{"compound": "RuSbS", "space_group": "P21", "method": "PET-OMAD-S (machine-learned potential)", "elastic Debye temperature [K]": 402.4}
{"compound": "NaGeP", "space_group": "P63mc", "system": "(11-20) surface, 5.4 Å film", "method": "DFT-PBEsol", "ionization potential [eV]": 3.93}
{"compound": "Pd13Te3", "space_group": "Fd-3m", "method": "DFT-HSE06", "density of states within about 0.4 eV of the Fermi level [states/eV per atom]": 0.437}
{"compound": "SnGe4C", "space_group": "I-4m2", "method": "DFT-PBEsol", "lowest optical phonon at the zone centre (negative if imaginary) [cm⁻¹]": 46.10}
{"compound": "Ti6CN3", "space_group": "P21/m", "system": "(100) surface, 8.0 Å film", "method": "rVV10", "density of states within about 0.2 eV of the Fermi level [states/eV per atom]": 0.546}
{"compound": "CdSnO3", "space_group": "Pnma", "system": "Tl substituting for Cd, 1 in 8", "method": "SevenNet-l3i5+D3(BJ) (machine-learned potential)", "substitution energy [eV]": 1.28}
{"compound": "(101)-oriented Cu2ZnCl4 surface", "space_group": "I-42m", "system": "thickness t = 9.5 Å", "method": "DFT-r2SCAN", "surface energy [J/m²]": 0.12}
{"compound": "V2Ru", "space_group": "P-3m1", "system": "(11-20) surface, 10.3 Å film", "method": "r2SCAN+D3(BJ)", "work function [eV]": 4.54}
{"compound": "cubic V3Si", "method": "DFT (LDA)", "density of states within about 0.4 eV of the Fermi level [states/eV per atom]": 1.248}
{"compound": "(010)-oriented Y2IrNi surface", "space_group": "P21/m", "system": "thickness t = 6.1 Å", "method": "DFT-PBEsol", "work function [eV]": 3.60}
{"compound": "H2Cd2O3", "space_group": "P-3m1", "system": "2D form, 2-layer slab", "method": "DFT (LDA)", "electron affinity [eV]": 3.23}
{"compound": "KYTe2", "space_group": "R-3m", "system": "I_Te, 1 in every 14 substituted", "method": "revTPSS", "remark": "doubtful: it includes the strain energy of another functional's geometry", "substitution energy [eV]": 0.51}
{"compound": "BaW4O12", "space_group": "Im-3m", "system": "Sn_W, 1 in every 8 substituted", "method": "r2SCAN+SOC", "remark": "doubtful", "substitution energy [eV]": 2.47}
{"compound": "CuIrS2", "space_group": "R-3m", "method": "DFT-r2SCAN", "calculated smallest direct gap [eV]": 1.461}
{"compound": "Cd3Zn3S4Se2", "space_group": "P-4m2", "system": "neutral S vacancy (site 2 of 2), 24-atom cell, from the pure elements", "method": "BLYP+D3(BJ)", "defect formation energy [eV]": 3.40}
{"compound": "In3BNP3", "space_group": "Cm", "method": "MACE-MPA-0 (machine-learned potential)", "shear modulus (Hill average) [GPa]": 21.87, "Young's modulus (Hill average) [GPa]": 59.04, "highest zone-centre vibration of the computed cell [cm⁻¹]": 662.5, "Poisson's ratio (Hill average)": 0.350, "longitudinal speed of sound in a polycrystal [km/s]": 4.356, "transverse speed of sound in a polycrystal [km/s]": 2.092}
{"compound": "(110)-oriented NbIr8 surface", "space_group": "I4/mmm", "system": "thickness t = 17.4 Å", "method": "DFT-r2SCAN", "density of states within about 0.2 eV of the Fermi level [states/eV per atom]": 0.966}
{"compound": "Ti2Ni2InSb", "space_group": "I-42d", "method": "DFT-r2SCAN", "hole mass (harmonic mean over directions) [m_e]": 0.899}
{"compound": "ZrNb2VN4", "space_group": "Pmm2", "method": "DFT-r2SCAN", "lattice constant a [Å]": 2.977, "lattice constant b [Å]": 5.469, "lattice constant c [Å]": 5.165}
{"compound": "Ba2Y4Se3S3", "space_group": "C2/m", "method": "SevenNet-l3i5 (machine-learned potential)", "bulk modulus [GPa]": 63}
{"compound": "(001)-oriented VPd2NiGe2 surface", "space_group": "P-4m2", "system": "thickness t = 6.6 Å", "method": "DFT-HSE06", "remark": "doubtful: it includes the strain energy of another functional's geometry", "surface energy [J/m²]": 0.80}
{"compound": "Sr2RuCoSi2", "space_group": "P-4m2", "system": "v_Si (q = 0), simulation box of 24 atoms", "method": "DFT-r2SCAN", "mean outward shift of the defect site's first shell of neighbours [Å]": -0.046, "largest shift of a host atom [Å]": 0.170}
{"compound": "MgMn2SnO6", "space_group": "R3", "system": "v_Mn (q = 0) (site 1 of 2), simulation box of 40 atoms", "method": "DFT-r2SCAN", "net spin moment of the cell [μB]": 25, "largest spin moment on one atom [μB]": 3.946}
{"compound": "Ni2B", "space_group": "Pnma", "system": "(001) surface, 6.2 Å film", "method": "DFT-HSE06", "remark": "doubtful: it includes the strain energy of another functional's geometry", "surface energy [J/m²]": 2.13}